Co1 Pd1 Pt1 in C2/m, #12; r2SCAN meta-GGA; Bader partial charge averaged over Co sites: 0.57 e; Bader partial charge averaged over Pd sites: -0.09 e; Bader partial charge averaged over Pt sites: -0.47 e
Ba1 Co1 O5 Pu1 in C2/c, #15; HSE06 hybrid DFT; calculated band gap: 1.81 eV
Ir3 Ti2 Zn1 in P4/mmm, #123; r2SCAN meta-GGA; dNN(Ti–Ir): 2.61 Å; dNN(Ir–Zn): 2.66 Å
Au8InSi2 in C2/m; r2SCAN meta-GGA; plasma frequency ωp: 5.03 eV; rms electron group velocity at EF: 7.92 ×10⁵ m/s; product of resistivity and mean free path: 16.7 ×10⁻¹⁶ Ω m²; lowest Drude plasma frequency: 4.77 eV; highest plasma frequency ωp in any direction: 5.46 eV; resistivity–mean free path product along the best axis: 14.9 ×10⁻¹⁶ Ω m²
Rb₂CdCr₂O₈·2H₂O in P1̄, #2; r2SCAN meta-GGA; calculated smallest direct gap: 3.08 eV
C2 Nb3 Sn2 V1 in P3m1, #156; r2SCAN meta-GGA; dNN(V–C): 2.08 Å; dNN(Nb–C): 2.19 Å; dNN(V–Sn): 2.87 Å; dNN(Nb–Sn): 2.98 Å
Er1 Rh3 Si2 in Imma, #74; r2SCAN meta-GGA; mean Bader basin volume V_Bader of Er: 15.6 Å3; mean Bader basin volume V_Bader of Rh: 18.3 Å3; mean Bader basin volume V_Bader of Si: 11.4 Å3
MgAlVS4 in Imma; r2SCAN meta-GGA; mean Bader basin volume V_Bader of Mg: 6.3 Å3; mean Bader basin volume V_Bader of Al: 4.7 Å3; mean Bader basin volume V_Bader of V: 10.0 Å3; mean Bader basin volume V_Bader of S: 28.1 Å3
Ca1 Cl6 Na4 in Cmcm, #63; r2SCAN meta-GGA; me*: 1.30 m0
Cr1 Fe3 P4 in Pm, #6; r2SCAN meta-GGA; elastic constant C46: 11.4 GPa
Rh1 Si1 Te1 in P2₁/c, #14; r2SCAN meta-GGA; mean Bader basin volume V_Bader of Rh: 18.4 Å3; mean Bader basin volume V_Bader of Si: 14.0 Å3; mean Bader basin volume V_Bader of Te: 25.4 Å3
Au1 Ba1 Ce1 Se3 in Cmcm, #63; r²SCAN+rVV10; effective electron mass in the a direction: 0.98 m0; effective electron mass in the b direction: 1.9 m0; electron effective mass along the c axis: 2.8 m0
La4 Sn8 Zn1 in Pmm2, #25; r2SCAN meta-GGA; bulk modulus: 56 GPa
Mn2FeNi9 in P4/mmm; r2SCAN meta-GGA; local magnetic moment on Mn: 3.55 μ_B; local magnetic moment on Fe: 3.16 μ_B
Ca2 Ni1 P3 Zn2 in P6₃/mmc, #194; r2SCAN meta-GGA; Bader partial charge averaged over Ca sites: 1.43 e; Bader partial charge averaged over Ni sites: -0.22 e; Bader partial charge averaged over Zn sites: 0.63 e; Bader partial charge averaged over P sites: -1.30 e
BaAuSn2 in C2/c; r2SCAN meta-GGA; spectral reflectance R(λ) at 450 nm: 52 %; spectral reflectance R(λ) at 550 nm: 53 %; spectral reflectance R(λ) at 633 nm: 53 %; spectral reflectance R(λ) at 650 nm: 52 %